- Sr2CaAg6 (P6/mmm): r²SCAN resistivity times mean free path along worst axis 23.4 ×10⁻¹⁶ Ω m²
- Sc2Rh5InB2 (P4/mbm): r²SCAN unscreened plasma energy of free electrons 2.61 eV, least unscreened plasma energy over polarisations 2.07 eV, lowest plasmon 13.38 eV, sunlight absorbed by an opaque piece 47 %, daylight through a 10 nm film 24 %, width of hyperbolic range 0.00 eV